Simulation summary

At the DFT-PBEsol level, a neutral tantalum vacancy (VTa) (15-fold site) in C2IrTa4 (P2_1/m) (28 atoms/cell) shows a density of electronic states g(E) within roughly 0.4 eV on either side of the Fermi level of 0.469 states/eV per atom.

According to TASK, substitutional phosphorus on the tellurium site (PTe) in LiNaTe (Pnma) (substitution level 1/8) has a total spin moment ms of the cell of 0.998 μB and a max. atomic spin moment ms of 0.319 μB.

According to BEEF-vdW, a (010)-oriented surface of Ca3Ga2Ge2 (Immm) (11.1 Å thin film) has a density of electronic states g(E) within roughly 0.2 eV on either side of the Fermi level of 0.428 states/eV per atom.

At the DFT-HSE06 level, a neutral S interstitial in Cd6SSe2Te3 (Pmm2) (24-atom cell) shows a calculated largest spacing between adjacent energy levels near the Fermi level of 1.532 eV and a calculated energy gap between occupied and unoccupied states of 1.532 eV.

At the r2SCAN+SOC level, a (100)-oriented surface of Au5BiS4 (P-1) (8.1 Å thin film) shows an electron affinity of 4.60 eV.

At the DFT-r2SCAN level, BaSr3Zn2 (P4mm) shows a formation energy per atom of -0.14 eV/atom.

At the PBEsol+SOC level, Mo substituting for Ta in Na2LiTaS4 (P-42m) (1 in 4) shows a total spin moment ms of the cell of 1 μB, a max. atomic spin moment ms of 0.672 μB and a maximum absolute site-resolved orbital moment m_orb of 0.033 μB.

According to MS-B86bl, a neutral strontium vacancy (VSr) in AsHLi2Sr (Cmcm) (40-atom cell, μi = μi(pure element)) (remark: doubtful: it includes the strain energy of another functional's geometry) has a formation energy of 3.37 eV.

At the DFT-HSE06 level, C2SiZr (Cm) shows a calculated energy gap of 0.54 eV.

At the DFT-PBEsol level, a neutral copper vacancy (VCu) (site 2 of 3) in Ag4Cu3 (I4mm) (Ag-rich case, periodic cell with 35 atoms) shows a formation energy of 0.78 eV.

At the HSEsol+SOC level, the (100) surface of Ag5F3Br2 (C2/m) (15.4 Å film) (remark: doubtful: it includes the strain energy of another functional's geometry) shows a surface formation energy of 0.42 J/m².

At the HSE03+SOC level, a (110)-oriented surface of AuMg2Sn (P4/mmm) (6.9 Å thin film) shows a calculated energy gap of 0.00 eV.

According to DFT-PBEsol, A15 PtTi3 has a formation energy per atom of -0.68 eV/atom.

At the DFT-r2SCAN level, Ga substituting for Co (9-fold site) in HfCoAl (P31m) (1 in 9) shows a lattice parameter along the a axis of 6.828 Å, a c of 3.437 Å, an average distance from the impurity site to the 9 nearest atoms of 2.742 Å and a change in average atomic volume of 1.716 %.

At the DFT-r2SCAN level, a (010)-oriented surface of calcium zirconium trioxide (CaZrO3) (Cmcm) (5.2 Å thin film) shows an electron affinity of 1.08 eV.

According to HSEsol, a (11-20) film of Cs4KH5 (about 9 Å thick (on the ordered crystal's own axes)) has an electron affinity of 0.66 eV.

At the DFT-HSE06 level, a neutral oxygen vacancy (VO) in BaBiO6Os (P312) (27 atoms/cell) shows a density of electronic states g(E) within roughly 0.4 eV on either side of the Fermi level of 0.015 states/eV per atom, a total spin moment ms of the cell of 5 μB and a max. atomic spin moment ms of 1.499 μB.

At the EAM (force field) level, PtTa (P4/nmm) (remark: doubtful: it relaxed to a cell whose proportions differ from the given one's by over 8%) shows a softest optical mode frequency at q = 0 (negative if unstable) of 91.37 1/cm.

According to DFT-PBEsol, AsO4Pd (I4_1md) has a density of electronic states g(E) within roughly 0.4 eV on either side of the Fermi level of 0.328 states/eV per atom.

According to rVV10, substitutional rhenium on the molybdenum site (ReMo) in CuMoPt2 (P4/mmm) (substitution level 1/8) (remark: doubtful: it includes the strain energy of another functional's geometry) has an energy of substitution of 0.44 eV.

At the SOGGA level, a (11-20)-oriented surface of InSbSn (P6_3mc) (6.4 Å thin film) shows a WF of 3.94 eV.

At the r2SCAN+rVV10 level, a neutral Mo-on-Te antisite in Mo2S3Te (C2/m) (24-atom cell) shows a total spin moment ms of the cell of 2 μB and a max. atomic spin moment ms of 2.008 μB.

At the DFT-r2SCAN level, a (11-20)-oriented surface of C4HfSiZr2 (P3m1) (5.2 Å thin film) shows an electron affinity of 2.83 eV.

At the DFT-r2SCAN level, As3Cd2PPb2 (C2) shows a volume per atom of 29.2 Å3/atom.

At the r2SCAN+SOC level, substitutional vanadium on the niobium site (14-fold site) in CNb6P2 (C2/m) (substitution level 1/18) shows a density of electronic states g(E) within roughly 0.4 eV on either side of the Fermi level of 0.453 states/eV per atom.

At the PET-OMat-S (machine-learned potential) level, a (110)-oriented surface of dipotassium hexabromoosmate (K2OsBr6) (C2/m) (5.9 Å thin film) shows a surface formation energy of 0.03 J/m².

At the DFT-HSE06 level, the (001) surface of HfCoGe (Pnma) (14.2 Å film) shows a density of electronic states g(E) within roughly 0.2 eV on either side of the Fermi level of 0.510 states/eV per atom.

According to DFT-r2SCAN, B1 hafnium(III) nitride has a density of electronic states g(E) within roughly 0.4 eV on either side of the Fermi level of 0.277 states/eV per atom.

According to HISS, Ga2Mg2S5 (P-3m1) has a calculated Eg (direct) of 2.960 eV and a harmonic mean of the directional hole effective masses of 0.813 mₑ.

According to SevenNet-l3i5 (machine-learned potential), substitutional copper on the magnesium site (CuMg) in magnesium ditantalate (MgTa2O6) (P4_2/mnm) (substitution level 1/4) has an energy of substitution of 5.17 eV.

According to DFT (LDA), the (001) surface of Sn2Si5 (C2/m) (9.2 Å film, hydrogen-capped) (remark: doubtful: it includes the strain energy of another functional's geometry) has a surface energy referenced to the bulk and molecular H2 of 0.352 J/m².

At the r2SCAN+rVV10 level, a neutral nickel-on-gallium antisite defect (NiGa) in GaMgNiRu (F-43m) (32-atom cell, μi = μi(pure element)) (remark: doubtful: it includes the strain energy of another functional's geometry) shows a formation energy of 2.00 eV.